formula & space group & functional & remark & net magnetic moment μ [Bohr magnetons per atom] \\
\hline
Fe3MoO6 & P-1 & r2SCAN+U & - & 0.00 \\
Sc2TiSi & Pbcm & r2SCAN meta-GGA & the magnetic order is undecided & 0.03 \\
hexagonal Cr$_2$Co$_4$P$_3$ & #174 & r2SCAN meta-GGA & the magnetic order is undecided & 0.00 \\
hexagonal Ag$_3$Ni$_2$O$_6$ & #193 & r2SCAN meta-GGA & - & 0.09 \\
TiW2O6 & P42/mnm & r2SCAN+U+rVV10 & - & 0.00 \\
orthorhombic CuCoCr$_2$Te$_6$ & #74 & r2SCAN+rVV10 & the magnetic order is undecided & 0.53 \\
orthorhombic P$_3$O$_7$ & #62 & r2SCAN meta-GGA & - & 0.00 \\
triclinic Fe$_3$(HPO$_4$)(H$_2$PO$_4$)(OH)$_6$·6H$_2$O & #1 & r2SCAN+U+rVV10 & - & 0.00 \\
orthorhombic ordered Hf$_{0.5}$Zr$_{1.5}$C & #38 & r2SCAN meta-GGA & - & 0.00 \\
monoclinic SrCaSc$_2$O$_5$ & #4 & r2SCAN meta-GGA & - & 0.00 \\
cubic ScPtAs & #216 & r2SCAN meta-GGA & - & 0.00 \\
monoclinic Ir$_2$WTe$_6$ & #8 & r2SCAN+rVV10 & the magnetic order is undecided & 0.00 \\
hexagonal YGaO$_3$ & #185 & r2SCAN meta-GGA & - & 0.00 \\
cubic Ru$_3$Rh & #221 & r2SCAN meta-GGA & - & 0.00 \\
orthorhombic Ba$_2$CuInS$_4$ & #21 & r2SCAN meta-GGA & - & 0.00 \\
orthorhombic Li$_5$VP$_3$ & #44 & r2SCAN meta-GGA & - & 0.11 \\
hexagonal Cs$_2$Pt (cesium platinide) & #194 & r2SCAN meta-GGA & - & 0.00 \\
orthorhombic Cu$_4$OI$_2$ & #68 & r2SCAN+rVV10 & - & 0.00 \\
rhombohedral Hg$_5$Ni$_3$O$_8$ & #166 & r2SCAN meta-GGA & - & 0.00 \\
hexagonal Ca$_2$Sn (dicalcium stannide) & #189 & r2SCAN meta-GGA & - & 0.00 \\
monoclinic GdIn$_2$O$_4$ & #12 & r2SCAN meta-GGA & - & 0.00 \\
BeMnCrO4 & P21/c & r2SCAN+U & - & 0.57 \\
SrVO3F & Pnma & r2SCAN meta-GGA & - & 0.00 \\
orthorhombic YNi$_2$F$_7$ & #62 & r2SCAN+U & - & 0.00 \\